1. tetragonal AgGaSe4Zn2 (I-42m): r²SCAN density 5.45 g/cm³, energy above the convex hull of competing phases 9 meV atom⁻¹, energy of cohesion 3.03 eV per atom
2. Ga4Si (I4/m): GGA-PBEsol density 5.94 g/cm³, energy above the convex hull of competing phases 128 meV atom⁻¹, DOS(EF) 0.39 per eV per atom
3. PtTi4N3 (P63/mmc): r²SCAN density 8.03 g/cm³, energy above the convex hull of competing phases 32 meV atom⁻¹, energy of cohesion 6.53 eV per atom, DOS(EF) 0.48 per eV per atom
4. O4SiZn2-II: r²SCAN density 4.67 g/cm³, energy above the convex hull of competing phases 15 meV atom⁻¹, energy of cohesion 4.96 eV per atom; vs experiment: O4SiZn2 (willemite, R-3): density 4 g/cm³
5. rhombohedral BiO2Tl (R3m): rev-vdW-DF2 density 10.05 g/cm³, energy above the convex hull of competing phases 95 meV atom⁻¹
6. Th2SiH2S (P-6m2): r²SCAN density 7.95 g/cm³, energy above the convex hull of competing phases 13 meV atom⁻¹, energy of cohesion 5.13 eV per atom, DOS(EF) 0.01 per eV per atom
7. orthorhombic O6Pt2Ti (Pnn2): r²SCAN density 9.24 g/cm³, energy above the convex hull of competing phases 12 meV atom⁻¹, energy of cohesion 5.19 eV per atom
8. Nb6NiSn (Pm-3): r²SCAN density 8.71 g/cm³, energy above the convex hull of competing phases 102 meV atom⁻¹, energy of cohesion 5.89 eV per atom, DOS(EF) 1.25 per eV per atom